[LAK on r2SCAN geometries] amorphous 2:3:1 indium-gallium-zinc oxide, O atom (bonded to 1 In and 2 Ga; 2.71 Å from the defect) at an O vacancy with one H 3.0 Å away (charge -1; as H on metal; the missing O was bonded to 2 Ga and 1 Zn; the metals nearest to the vacant site are Zn at 1.8 Å, In at 2.0 Å, In at 2.5 Å, Ga at 3.3 Å and Ga at 3.5 Å) (remark: such values missed their lab check; a learned potential made the glass; metals trap two of the electrons, and in HSE06 such forms are almost never as stable as charge +1; includes a lasting rearrangement of the glass): quadrupole coupling C_Q of ¹⁷O = 4.26 MHz
[r2SCAN meta-GGA] a-InGaO (In:Ga = 1:2), O atom (bonded to 2 In and 1 Ga; 3.59 Å from the defect) at an O vacancy (charge +2; the missing O was bonded to 2 In and 1 Ga; nearest metals Ga at 2.0 Å, In at 2.1 Å, In at 2.5 Å, In at 3.0 Å and In at 3.2 Å) (remark: such values missed their lab check; a learned potential made the glass): quadrupole coupling C_Q of ¹⁷O = 5.21 MHz, field-gradient asymmetry η = 0.25